DFT results

Task: estimate the harmonic transition-state theory on RPBE//rev-vdW-DF2 result for the reaction Si2H6* → SiH3SiH2* + H* on Mo(110) precovered with 8.0 O per nm² (1.12 nm² cell) (remark: the layer rearranges into a higher form than its reference, and a lower one may exist).
Answer: log₁₀ of the reaction probability per gas-surface collision at 300 °C, without blocking by the layer 0.0

Task: estimate the harmonic transition-state theory on rev-vdW-DF2 result for the reaction Ir(acac)3* → Ir(CH3C(O)CC(CH3)O)(acac)2* + H* on Ir(111) precovered with 5.0 O per nm² (1.61 nm² cell, acac: acetylacetonate) (remark: this method missed its lab check on clean surfaces' barriers; any barrier to entering the layer is left out; may be too fast, as any rise to the separated fragments isn't counted).
Answer: log₁₀ of the reaction probability per gas-surface collision at 300 °C, without blocking by the layer -0.2

Task: estimate the harmonic transition-state theory on r2SCAN+rVV10//rev-vdW-DF2 result for the reaction Rh(C2H4)2(Cp)* → Rh(cyclo[CCHCHCHCH])(C2H4)2* + H* on Rh(111) precovered with 1.3 (Cp) per nm² (1.57 nm² cell) (remark: the same calculation in rev-vdW-DF2 missed its lab check on clean surfaces' barriers; any barrier to entering the layer is left out; the slab's lower magnetic state isn't used; may be too fast, as any rise to the separated fragments isn't counted).
Answer: log₁₀ of the reaction probability per gas-surface collision at 300 °C, without blocking by the layer 0.0

Q: What does harmonic transition-state theory on RPBE//rev-vdW-DF2 give for the reaction Cu(acac)2* → Cu(CH3C(O)CHC(CH2)O)(acac)* + H* on Al-terminated θ-CuAl2(001) precovered with 2.7 C2H5 per nm² (1.83 nm² cell, acac: acetylacetonate) (remark: the surface itself rearranges; may be too fast, as any rise to the separated fragments isn't counted)?
A: The log₁₀ of the reaction probability per gas-surface collision at 300 °C, without blocking by the layer is -2.2.